First-principles data

r2SCAN+rVV10 gives (Zn, Ti)-codoped w-GaN with Zn on 8.33% and Ti on 8.33% of cation sites ((0001) film, -2% biaxial strain, one Ga40Zn4Ti4N48 SQS) a mean net Bader charge of Ti of 2.04 e.